First-principles data

Task: estimate the r2SCAN+rVV10 result for amorphous Si0.5Sr0.2Ca0.16Y0.14O1.57 (remark: a learned potential made the glass).
Answer: mass per unit volume 3.500 g cm⁻³, Young's modulus 72.3 GPa, average number of nearest neighbors per cation 5.36, mean nearest-neighbour bond distance 2.151 Å and per-atom formation energy -3.29 eV/atom

Q: What does r2SCAN+rVV10 give for amorphous SiAlOxNy (Si:Al = 58:42, O:N = 45:55) (remark: a learned potential made the glass)?
A: The mass per unit volume is 2.935 g cm⁻³, the Young's modulus is 181 GPa, the average number of nearest neighbors per cation is 4.08, the mean nearest-neighbour bond distance is 1.764 Å and the per-atom formation energy is -1.95 eV/atom.